Computed values

a-InGaZnO4 (cooling rate 270 K/ps), O atom (bonded to 2 In and 1 Zn; 3.45 Å from the defect) at an O vacancy holding one H (charge -1; as H on metal; the missing O was bonded to 1 In and 3 Zn; nearest metals In at 1.6 Å, In at 1.8 Å, Zn at 2.0 Å, Zn at 3.6 Å and In at 3.9 Å)
functional: LAK on r2SCAN geometries
remark: such values missed their lab check; a learned potential made the glass; metals trap two of the electrons, and in HSE06 such forms are almost never as stable as charge +1; includes a lasting rearrangement of the glass
quadrupole coupling C_Q of ¹⁷O: 3.28 MHz